Compound & Case & Method & Remark & Result \\
\hline
OH-terminated amorphous SiO2 (4.1 OH nm⁻²) & reaction AlMe3 → AlC2H6* + CH3* (AlMe3 = trimethylaluminium), 1.45 nm² cell & r2SCAN+rVV10 & this method missed its lab check on barriers; one patch of a glass that a learned potential made; the slab has a lower form & activation barrier (from the adsorbed state) 2.69 eV; transition-state energy (relative to the separated reactants) 1.54 eV \\
F-terminated Si(100)-(2×1) (one F per dimer atom) & etch step (*Si)2SiF2 + H2O(g) → (*Si)SiF2(OH) + *SiH (H2O breaking the Si-Si back bond; once the site has reacted with 1 F2), 1.18 nm² cell & HSE06-D3(BJ)//r2SCAN+rVV10 with a CCSD(T) cluster correction & r2SCAN+rVV10 missed its lab check on barriers & activation barrier (from the adsorbed state) 1.18 eV; transition-state energy (relative to the separated reactants) 0.71 eV; reverse barrier 1.75 eV \\